Calculated properties

Zr3Ru5Si2 (P4/mbm) by r2SCAN → Im ε_inter at ħω = 3 eV 22, Im ε_inter at ħω = 5 eV 15
RuRh2Pd2 (P-3m1) by r2SCAN → Im ε_inter at ħω = 3 eV 15, Im ε_inter at ħω = 5 eV 4.1
Zr4Ni3Pt (Pmm2) by r2SCAN → Im ε_inter at ħω = 3 eV 16, Im ε_inter at ħω = 5 eV 10
tetragonal LaMnAgSi2 (I-4m2) by r2SCAN → Im ε_inter at ħω = 0.5 eV 10, Im ε_inter at ħω = 0.75 eV 26, Im ε_inter at ħω = 1 eV 23, Im ε_inter at ħω = 1.25 eV 23, Im ε_inter at ħω = 1.5 eV 17, Im ε_inter at ħω = 2 eV 18
tetragonal Ca2Rh3PtSb4 (P-4m2) by r2SCAN → Im ε_inter at ħω = 3 eV 6.6, Im ε_inter at ħω = 5 eV 7.4
orthorhombic ScMg2Rh2 (Cmmm) by r2SCAN → Im ε_inter at ħω = 3 eV 8.7, Im ε_inter at ħω = 5 eV 9.3
Cs2YCd3F12 (R-3m) by r2SCAN → Im ε_inter at ħω = 3 eV 0.07, Im ε_inter at ħω = 5 eV 0.02
tetragonal PdPt7Si2 (I4/mmm) by r2SCAN → Im ε_inter at ħω = 3 eV 14, Im ε_inter at ħω = 5 eV 6.4
hexagonal SrIr3Al2 (P6/mmm) by r2SCAN → Im ε_inter at ħω = 3 eV 7.3, Im ε_inter at ħω = 5 eV 4.5
rhombohedral Sr2Ni2Si (R-3m) by r2SCAN+rVV10 → Im ε_inter at ħω = 0.5 eV 22, Im ε_inter at ħω = 0.75 eV 11, Im ε_inter at ħω = 1 eV 16, Im ε_inter at ħω = 1.25 eV 16, Im ε_inter at ħω = 1.5 eV 8.8, Im ε_inter at ħω = 2 eV 6.8
cubic AuZn3 (Pm-3n) by r2SCAN → Im ε_inter at ħω = 3 eV 15, Im ε_inter at ħω = 5 eV 3.7
Ti2NbPtN (P4/mmm) by r2SCAN → Im ε_inter at ħω = 3 eV 11, Im ε_inter at ħω = 5 eV 8.1
tetragonal Sc2IrZn (P4/mmm) by r2SCAN → Im ε_inter at ħω = 3 eV 11, Im ε_inter at ħω = 5 eV 12
Rh2CuGe (P4/mmm) by r2SCAN → Im ε_inter at ħω = 3 eV 15, Im ε_inter at ħω = 5 eV 6.8
La6Zn5Al (Cmmm) by r2SCAN → Im ε_inter at ħω = 0.5 eV 32, Im ε_inter at ħω = 0.75 eV 23, Im ε_inter at ħω = 1 eV 32, Im ε_inter at ħω = 1.25 eV 38, Im ε_inter at ħω = 1.5 eV 31, Im ε_inter at ħω = 2 eV 21
monoclinic Ba2SrGe2 (C2/c) by r2SCAN → Im ε_inter at ħω = 3 eV 12, Im ε_inter at ħω = 5 eV 4.0
cubic Zr6Co23 (Fm-3m) by r2SCAN → Im ε_inter at ħω = 3 eV 20, Im ε_inter at ħω = 5 eV 7.2
orthorhombic Ta14NbRh (Cmmm) by r2SCAN → Im ε_inter at ħω = 3 eV 15, Im ε_inter at ħω = 5 eV 14
tetragonal BaPd2In2 (I4/mmm) by r2SCAN → Im ε_inter at ħω = 3 eV 6.9, Im ε_inter at ħω = 5 eV 4.8
orthorhombic Sr2Rh2CuGe3 (Amm2) by r2SCAN → Im ε_inter at ħω = 3 eV 11, Im ε_inter at ħω = 5 eV 6.7
cubic Sc2RhPt (Fm-3m) by r2SCAN → Im ε_inter at ħω = 3 eV 5.9, Im ε_inter at ħω = 5 eV 14
tetragonal CoRh2Ir (I-4m2) by r2SCAN → Im ε_inter at ħω = 3 eV 16, Im ε_inter at ħω = 5 eV 5.3
tetragonal Ba5Au4In (P4/mmm) by r2SCAN → Im ε_inter at ħω = 3 eV 2.6, Im ε_inter at ħω = 5 eV 5.2
orthorhombic Pd2Ge3 (Pnma) by r2SCAN → Im ε_inter at ħω = 0.5 eV 61, Im ε_inter at ħω = 0.75 eV 48, Im ε_inter at ħω = 1 eV 46, Im ε_inter at ħω = 1.25 eV 38, Im ε_inter at ħω = 1.5 eV 35, Im ε_inter at ħω = 2 eV 28
C15 KBi2 by r2SCAN+rVV10 → Im ε_inter at ħω = 3 eV 1.5, Im ε_inter at ħω = 5 eV 8.1
rhombohedral In6Ga3Sn (R32) by r2SCAN → Im ε_inter at ħω = 3 eV 7.2, Im ε_inter at ħω = 5 eV 1.6
orthorhombic VMo2Cr3 (Cmmm) by r2SCAN → Im ε_inter at ħω = 0.5 eV 28, Im ε_inter at ħω = 0.75 eV 22, Im ε_inter at ħω = 1 eV 26, Im ε_inter at ħω = 1.25 eV 29, Im ε_inter at ħω = 1.5 eV 31, Im ε_inter at ħω = 2 eV 37
tetragonal TiTa2Ru5B2 (P4/mbm) by r2SCAN → Im ε_inter at ħω = 0.5 eV 38, Im ε_inter at ħω = 0.75 eV 14, Im ε_inter at ħω = 1 eV 6.7, Im ε_inter at ħω = 1.25 eV 10, Im ε_inter at ħω = 1.5 eV 16, Im ε_inter at ħω = 2 eV 29
tetragonal Fe2TiIn (P4/mmm) by r2SCAN → Im ε_inter at ħω = 0.5 eV 59, Im ε_inter at ħω = 0.75 eV 31, Im ε_inter at ħω = 1 eV 30, Im ε_inter at ħω = 1.25 eV 27, Im ε_inter at ħω = 1.5 eV 25, Im ε_inter at ħω = 2 eV 15
Sc2CoAuGa4 (Amm2) by r2SCAN → Im ε_inter at ħω = 3 eV 14, Im ε_inter at ħω = 5 eV 9.8
orthorhombic HfRuSi2 (Immm) by r2SCAN → Im ε_inter at ħω = 0.5 eV 70, Im ε_inter at ħω = 0.75 eV 44, Im ε_inter at ħω = 1 eV 35, Im ε_inter at ħω = 1.25 eV 24, Im ε_inter at ħω = 1.5 eV 19, Im ε_inter at ħω = 2 eV 16
rhombohedral Zr3NbC4 (R-3m) by r2SCAN → Im ε_inter at ħω = 3 eV 13, Im ε_inter at ħω = 5 eV 10